Simulation summary

formula	case	method	remark	shift of the vacuum level from the unmodified surface, relative to the potential deep in the slab [eV]
initially bare β-Si3N4(10-10), after replacing 6.0 N per nm² by 3 F each	1.32 nm² cell	rev-vdW-DF2//r2SCAN+rVV10	a rebuilt layer, which a real surface needn't reach	0.79
initially bare monoclinic HfO2(-111), after adsorbing 6.9 HBr per nm²	1.31 nm² cell	RPBE//r2SCAN+rVV10	a rebuilt layer, which a real surface needn't reach	1.21
H-terminated Si(111) (one H per top Si atom) with 7.8 H per nm² replaced by Br	lateral cell area of 1.15 nm²	r2SCAN+rVV10	this method missed its lab check on level shifts	0.78
initially bare bixbyite In2O3(111), after adsorbing 5.1 HF per nm²	1.78 nm² cell	RPBE//r2SCAN+rVV10	a rebuilt layer, which a real surface needn't reach	0.14
initially bare anatase TiO2(101), after replacing 2.6 O per nm² by S	1.16 nm² cell	RPBE//r2SCAN+rVV10	-	0.44
structurally rearranged OH-functionalized amorphous InGaZnO4 surface following OH-to-Cl ligand exchange at 1.7 nm⁻²	lateral cell area of 1.16 nm²	rev-vdW-DF2//r2SCAN+rVV10	one patch of a glass that a learned potential made	0.61
HBr-covered Ge(100), 0.8 molecules/nm² adsorbed on the clean p(2×2) buckled-dimer reconstruction	lateral cell area of 1.28 nm²	rev-vdW-DF2//r2SCAN+rVV10	r2SCAN+rVV10 missed its lab check on level shifts	0.26
Si0.5Ge0.5(100)-(2×1), with one H on each dimer atom, after replacing 1.6 H per nm² by I	lateral cell area of 1.23 nm²	r2SCAN+rVV10	one random arrangement of the alloy; this method missed its lab check on level shifts	0.53